Computed values

## O at the Σ5 (210)[001] symmetric tilt grain boundary in fcc Cu, interstitial, 7.0 solute atoms per nm²
r2SCAN + Landauer transport results
remark: this method missed its lab check on pure metals' clean boundaries
change in specific resistance relative to the clean grain boundary: 1.11 fΩ m²
Sharvin-corrected specific resistance: 1.26 fΩ m²
mean reflection coefficient for electrons: 59.3 %
area-normalized Landauer conductance: 0.4714 ×10¹⁵ S/m²

## Ta substituting for Co at the Σ11 (113)[1-10] symmetric tilt grain boundary in fluorite CoSi2, 2.13 solute atoms per nm²
PBEsol + Landauer transport results
remark: the same calculation in r2SCAN missed its lab check on pure metals' clean boundaries; may not be converged
change in specific resistance relative to the clean grain boundary: 0.43 fΩ m²
Sharvin-corrected specific resistance: 2.31 fΩ m²
mean reflection coefficient for electrons: 65.1 %
area-normalized Landauer conductance: 0.2824 ×10¹⁵ S/m²

## P at the Σ11 (113)[1-10] symmetric tilt grain boundary in fcc Rh, interstitial, 8.35 solute atoms per nm²
LAK + Landauer transport results
remark: the same calculation in r2SCAN missed its lab check on pure metals' clean boundaries; the solute changed the boundary's structure; may not be converged
change in specific resistance relative to the clean grain boundary: 0.326 fΩ m²
Sharvin-corrected specific resistance: 0.512 fΩ m²
mean reflection coefficient for electrons: 54.9 %
area-normalized Landauer conductance: 1.073 ×10¹⁵ S/m²

## N at the Σ17 (530)[001] symmetric tilt grain boundary in bcc Mo, interstitial, 3.46 solute atoms per nm²
PBEsol + Landauer transport results
remark: the same calculation in r2SCAN missed its lab check on pure metals' clean boundaries; may not be converged
change in specific resistance relative to the clean grain boundary: 0.113 fΩ m²
Sharvin-corrected specific resistance: 0.924 fΩ m²
mean reflection coefficient for electrons: 53.3 %
area-normalized Landauer conductance: 0.5771 ×10¹⁵ S/m²

## CsCl-type NiAl Σ3 (112)[1$\bar{1}$0] symmetric tilt boundary with Cu replacing Al, GB solute coverage = 4.98 atoms nm⁻²
r2SCAN + Landauer transport results
remark: this method missed its lab check on pure metals' clean boundaries; may not be converged
change in specific resistance relative to the clean grain boundary: 0.124 fΩ m²
Sharvin-corrected specific resistance: 0.415 fΩ m²
mean reflection coefficient for electrons: 30.3 %
area-normalized Landauer conductance: 0.7299 ×10¹⁵ S/m²

## interstitial C at the Σ3 (112)[1$\bar{1}$0] symmetric tilt grain boundary in CsCl-type RuAl, GB solute coverage = 4.59 atoms nm⁻²
r2SCAN + Landauer transport results
remark: this method missed its lab check on pure metals' clean boundaries
change in specific resistance relative to the clean grain boundary: 1.29 fΩ m²
Sharvin-corrected specific resistance: 1.94 fΩ m²
mean reflection coefficient for electrons: 72.6 %
area-normalized Landauer conductance: 0.3742 ×10¹⁵ S/m²

## Co at the (11$\bar{2}$2)[1$\bar{1}$00] symmetric tilt grain boundary in hcp Ru, on Ru sites, solute coverage 1.06 atoms/nm²
PBEsol + Landauer transport results
remark: the same calculation in r2SCAN missed its lab check on pure metals' clean boundaries; what a magnetic solute adds depends strongly on the functional; the functionals differ on the solute's moment; may not be converged; its magnetic state is unsure
change in specific resistance relative to the clean grain boundary: 0.015 fΩ m²
Sharvin-corrected specific resistance: 0.409 fΩ m²
mean reflection coefficient for electrons: 40.6 %
area-normalized Landauer conductance: 0.9933 ×10¹⁵ S/m²

## interstitial H at the Σ3 (112)[1-10] symmetric tilt grain boundary in L12 Al3Sc, 0.61 solute atoms per nm²
r2SCAN + Landauer transport results
remark: this method missed its lab check on pure metals' clean boundaries; may not be converged
change in specific resistance relative to the clean grain boundary: 0.020 fΩ m²
Sharvin-corrected specific resistance: 1.80 fΩ m²
mean reflection coefficient for electrons: 50.2 %
area-normalized Landauer conductance: 0.2796 ×10¹⁵ S/m²

## P at the Σ9 (221)[1-10] symmetric tilt grain boundary in fcc Ir, interstitial, 4.51 solute atoms per nm²
PBEsol + Landauer transport results
remark: the same calculation in r2SCAN missed its lab check on pure metals' clean boundaries; may not be converged
change in specific resistance relative to the clean grain boundary: 0.059 fΩ m²
Sharvin-corrected specific resistance: 0.669 fΩ m²
mean reflection coefficient for electrons: 56.9 %
area-normalized Landauer conductance: 0.8507 ×10¹⁵ S/m²

## tungsten replacing molybdenum at a (112)[1$\bar{1}$0] symmetrical tilt boundary in C11b MoSi$_{2}$, GB solute coverage = 2.44 atoms nm⁻²
PBEsol + Landauer transport results
remark: the same calculation in r2SCAN missed its lab check on pure metals' clean boundaries; the solute hardly binds there; the solute's site lies off the boundary plane; may not be converged; sensitive to the cell, as the crystal has few channels
change in specific resistance relative to the clean grain boundary: -0.1 fΩ m²
Sharvin-corrected specific resistance: 13.6 fΩ m²
mean reflection coefficient for electrons: 66.3 %
area-normalized Landauer conductance: 0.04869 ×10¹⁵ S/m²

## Ti substituting for Si at the (113) twin boundary in C54 TiSi2, 2.79 solute atoms per nm², with a the shortest axis and c the longest
PBEsol + Landauer transport results
remark: the same calculation in r2SCAN missed its lab check on pure metals' clean boundaries; may not be converged
change in specific resistance relative to the clean grain boundary: 0.21 fΩ m²
Sharvin-corrected specific resistance: 1.86 fΩ m²
mean reflection coefficient for electrons: 52.8 %
area-normalized Landauer conductance: 0.2833 ×10¹⁵ S/m²

## interstitial O at the asymmetric 52.2° grain boundary (3 -4 0)/(2 -11 10) (Σ75) in bcc W, site ranked 61 of 117 from the most stable by a learned potential, 0.66 solute atoms per nm²
PBEsol + Landauer transport results
remark: the same calculation in r2SCAN missed its lab check on pure metals' clean boundaries
change in specific resistance relative to the clean grain boundary: 0.008 fΩ m²
Sharvin-corrected specific resistance: 1.48 fΩ m²
average probability that an electron coming from the (3 $\bar{4}$ 0) grain is reflected: 56.7 %
average probability that an electron coming from the (2 $\bar{1}$1 10) grain is reflected: 57.3 %
area-normalized Landauer conductance: 0.3840 ×10¹⁵ S/m²